monoclinic ordered In$_{0.5}$Ga$_{0.5}$AlBSb$_3$ in Cm was studied in DFT-r2SCAN, where its heat of formation equals 0.14 eV atom⁻¹.
Ti2TaMoC4 in P2/m was studied in optB88-vdW, where its heat of formation equals -0.72 eV atom⁻¹.
Within r2SCAN+SOC, CdBe7S5Se3 in P3m1 is found to have a heat of formation of -1.01 eV atom⁻¹.
Within PET-OMAD-S (machine-learned potential), tetragonal Al$_2$GaP$_2$As in I$\bar{4}$m2 is found to have a heat of formation of -0.46 eV atom⁻¹.
tetragonal VMoC in I$\bar{4}$2d was studied in optB88-vdW (remark: doubtful: it includes the strain energy of another functional's geometry), where its heat of formation equals -0.29 eV atom⁻¹.
monoclinic ordered KAuSe$_{0.25}$S$_{0.75}$ in Pm was studied in PET-MAD-S 1.6 (machine-learned potential), where its heat of formation equals -0.88 eV atom⁻¹.
cubic Ge$_3$As$_4$ in P$\bar{4}$3m was studied in PET-OMat-S (machine-learned potential), where its heat of formation equals 0.01 eV atom⁻¹.
rhombohedral In$_2$AlRbI$_6$ in R3 was studied in DFT-PBEsol, where its heat of formation equals -0.84 eV atom⁻¹.
tetragonal MnTa$_4$ in I4/m was studied in DFT-HSE06, where its heat of formation equals 0.20 eV atom⁻¹.
CdSnBr6 in R-3 was studied in DFT-r2SCAN, where its heat of formation equals -0.93 eV atom⁻¹.
orthorhombic NbTi in Cmmm was studied in DFT-HSE06 (remark: doubtful: it includes the strain energy of another functional's geometry), where its heat of formation equals 0.18 eV atom⁻¹.
PtCuAl in Imm2 was studied in r2SCAN+rVV10, where its heat of formation equals -0.63 eV atom⁻¹.
rhombohedral Co$_3$Ru in R$\bar{3}$m was studied in RPA@PBEsol (remark: doubtful: it includes the strain energy of another functional's geometry), where its heat of formation equals 0.12 eV atom⁻¹.
orthorhombic V$_5$Sc in Cmmm was studied in PET-OMAD-S (machine-learned potential), where its heat of formation equals 0.18 eV atom⁻¹.
Within SevenNet-l3i5 (machine-learned potential), monoclinic ordered Ba$_{0.25}$Sr$_{0.25}$Ca$_{0.5}$O$_2$ in C2/m (remark: doubtful: it relaxed to a cell whose proportions differ from the given one's by over 8%) is found to have a heat of formation of -1.87 eV atom⁻¹.
tetragonal AlRh$_4$Mg$_2$Si in P4/mmm was studied in r2SCAN+rVV10 (remark: doubtful: it includes the strain energy of another functional's geometry), where its heat of formation equals -0.88 eV atom⁻¹.
tetragonal Ru$_2$VSi in P4/mmm was studied in WC (remark: doubtful: it includes the strain energy of another functional's geometry), where its heat of formation equals -0.53 eV atom⁻¹.
tetragonal Sn$_2$BeMgAs$_4$ in I$\bar{4}$ was studied in SOGGA11, where its heat of formation equals -0.26 eV atom⁻¹.
tetragonal In$_2$La$_3$ in I4/mmm was studied in DFT-r2SCAN (remark: doubtful: it relaxed to a cell whose proportions differ from the given one's by over 8%), where its heat of formation equals -0.48 eV atom⁻¹.
Within r2SCAN+rVV10, rhombohedral SnPb$_3$Te$_4$ in R$\bar{3}$m (remark: doubtful: it includes the strain energy of another functional's geometry) is found to have a heat of formation of -0.44 eV atom⁻¹.
Within rMS-RPBEl, monoclinic SnAl$_2$Ag$_3$Sr$_6$ in C2 (remark: doubtful: it relaxed to a cell whose proportions differ from the given one's by over 8%) is found to have a heat of formation of -0.28 eV atom⁻¹.
Ba5SnS6 in C2/m was studied in DFT-r2SCAN, where its heat of formation equals -2.09 eV atom⁻¹.
trigonal MoW$_2$Ta$_2$N$_5$ in P3m1 was studied in PET-OMat-S (machine-learned potential), where its heat of formation equals -0.63 eV atom⁻¹.
cubic TaAlPb$_2$O$_6$ in Fm$\bar{3}$m was studied in DFT-PBEsol, where its heat of formation equals -2.29 eV atom⁻¹.